Calculated properties

amorphous HfO2 with 6.7 OH per nm², reaction Hf(NEtMe)4 → HfC12H32N4(H)* (in which the surface's O-H bond parts, with what it took from the surface in brackets; Hf(NEtMe)4 = tetrakis(ethylmethylamido)hafnium) at a full inhibitor layer of butanethiol (bound by BuSH + OH* → C4H9S* + H2O; 3.3 per nm²), 1.19 nm² cell, gas at 10 Pa by transition-state theory on ωB97M-V//r2SCAN+rVV10 (remark: not checked against measurements; from a constrained structure, not a true saddle; one patch of a glass that a learned potential made; the product can fall back, so it assumes a further step that takes 1 s; the top may be a constrained point on the way into the layer; with estimated vibrations) → log10(net TOF / s⁻¹) at 250 °C, without competing reactions -1.8, log10(net TOF / s⁻¹) at 350 °C, without competing reactions -4.4